Simulation summary

According to PET-OMAD-S (machine-learned potential), LaNiGa2 (Cmmm) has a mean atomic volume of 19.1 Å³ per atom.
According to PET-OMat-S (machine-learned potential), IrNiSi (F-43m) has a mean atomic volume of 14.3 Å³ per atom.
At the PBE level, Zr9Re4Ni (P63/mmc) shows a mean atomic volume of 19.9 Å³ per atom.
According to PET-OMAD-S (machine-learned potential), ordered In0.8Ga0.2As0.2Sb0.8 (R3m) has a mean atomic volume of 32.1 Å³ per atom.